| formula | functional | remark | result |
|---|---|---|---|
| TaNi2 on c-BN(001) | r2SCAN meta-GGA | - | interface energy 4.06 J/m² |
| AuGa/Ge(111) interface | r2SCAN with HSE06 band edges | this method failed its lab check | electron barrier 0.75 eV; hole barrier -0.10 eV |
| Ca on CdSe(10-10) | r2SCAN with HSE06 band edges | this method failed a lab check: a barrier's change between two contacts on one III–V crystal; this method failed a lab check: a barrier's change between two nitrides or other such compounds on Si or Ge | electron barrier -0.42 eV; hole barrier 1.84 eV |
| cubic PbTe(111)/monoclinic Ta2O5(110) interface | r2SCAN+rVV10 with HSE06 band edges | - | valence offset (film less substrate) 3.02 eV |